First-principles data

formula, space group, system, theory, remark, result
Zr4Rh3Au, "Imm2, #44", -, r2SCAN, -, field gradient Vzz (Au) 25.4 ×10²¹ V/m²; field gradient's asymmetry (Au) 0.02; quadrupole coupling size (Au) 335 MHz; highest NQR line (Au) 168 MHz
MgCuAgAu, "P4/nmm, #129", -, r2SCAN, -, quadrupole coupling size (Au) 135 MHz; highest NQR line (Au) 67.5 MHz
"film of GaAs (111)B (F-43m) on GaP (111)A (F-43m), coincidence cell 4", -, -, r2SCAN+rVV10, not checked against measurements, conduction offset (film less substrate) -0.32 eV
Pd4Pt3Au, C2/m, -, r2SCAN, -, field gradient Vzz (Au) -0.65 ×10²¹ V/m²; field gradient's asymmetry (Au) 0.14; quadrupole coupling size (Au) 8.58 MHz; highest NQR line (Au) 4.30 MHz
a-SiO2 with a Re3Fe overlayer, -, -, r2SCAN, a learned potential made the glass, unrelaxed work of separation 1.384 J/m²
CeAuI5, "C2/c, #15", 197Au Mössbauer spectrum, r2SCAN+rVV10, -, quadrupole splitting (Au) 3.28 mm/s; field gradient Vzz (Au) 29.9 ×10²¹ V/m²; field gradient's asymmetry (Au) 0.44
Sr6P3N, "R-3, #148", holes, r2SCAN with spin–orbit coupling, "The undoped crystal's own electrons and holes change the coefficient by 10 μV/K or more up to 10¹⁸ per cm³ at 900 K, and the second set's often at heavier doping and lower temperature too. Those values hang on the gap, and on giving electrons and holes the same relaxation time. r2SCAN usually makes a gap too narrow; The holes are so heavy that they may hop rather than move in bands, which the calculation assumes", Seebeck coefficient at 900 K (doping 1e+18 per cm³) 167 μV/K
Fe2RhAu, P4/mmm, -, r2SCAN, -, quadrupole coupling size (Au) 151 MHz; highest NQR line (Au) 75.5 MHz
CrFe4Al3, "P4/mmm, #123", -, r2SCAN with spin–orbit coupling, -, magnetic anisotropy constant 1.08 MJ/m³; magnetic anisotropy energy 0.16 meV per magnetic atom
SnO2 (110) (P42/mnm) with a CuRhO2 (10-14) (R-3m) overlayer, -, -, r2SCAN+rVV10, -, work of separation 2.06 J/m²; interface dipole 0.15 eV
Sc2WO6, P42/mnm, "W vacancy, in the growth that favours it most", r2SCAN with HSE06 band edges, -, formation energy with Fermi level at valence band top (charge +1) 8.49 eV; formation energy with Fermi level at valence band top (charge -1) 11.37 eV
FePdPtAu, "P4mm, #99", -, r2SCAN, -, field gradient Vzz (Pt) 3.11 ×10²¹ V/m²; field gradient's asymmetry (Pt) 0.00; field gradient Vzz (Au) 2.15 ×10²¹ V/m²; field gradient's asymmetry (Au) 0.00; quadrupole coupling size (Au) 28.4 MHz; highest NQR line (Au) 14.2 MHz
In8As, I4/mmm, -, r2SCAN, -, energy above hull 143 meV/atom
Cu2CdSiSe3S, "Cm, #8", -, r2SCAN, -, hole polaron mass 0.94 m_e
Sr2NiRuO6, "Fm-3m, #225", -, r2SCAN, -, Curie Weiss temperature 244 K
bismuth(III) selenide (Bi2Se3), "P21/m, #11", -, HSE06 with spin–orbit coupling, -, "undoped Seebeck coefficient (third, 300 K) -834 μV/K"
LiAlO2 (100)/Cr (110) interface, -, -, r2SCAN+rVV10, -, spacing 1.68 Å
La2Sn2O7 (100) (Fd-3m) with a ZrIr3 (100) (Pm-3m) overlayer, -, -, r2SCAN+rVV10, this method failed a lab check: work of separation, work of separation 2.32 J/m²
Sr2MnS2F2, "P-4m2, #115", -, r2SCAN with spin–orbit coupling, -, magnetic anisotropy constant 0.011 MJ/m³; magnetic anisotropy energy 0.0097 meV per magnetic atom
CsAgRuCl6, "C2, #5", -, r2SCAN+rVV10 shifted to the HSE06 gap, -, direct absorption at 589 nm 20 per μm
BaHgNpBr6, "P312, #149", -, r2SCAN+rVV10, -, quadrupole coupling size (Hg) 6.94 MHz; highest NQR line (Hg) 3.47 MHz
CdIrCl6, "C2, #5", -, r2SCAN+rVV10, -, field gradient Vzz (Ir) 11.4 ×10²¹ V/m²; field gradient's asymmetry (Ir) 0.02; quadrupole coupling size (Ir) 225 MHz; highest NQR line (Ir) 112 MHz
B2 zirconium cobalt, "Pm-3m, #221", -, r2SCAN, -, rms Fermi velocity 5.62 ×10⁵ m/s
CaRuIrC2, I-4m2, -, r2SCAN, -, field gradient's asymmetry (C) 0.99